First-principles data

Q: What does PET-OMAD-S (machine-learned potential) give for TaNbP2 (Pm)?
A: The ΔE_mix vs. Cmcm TaP and Cmcm NbP is -0.711 meV/atom.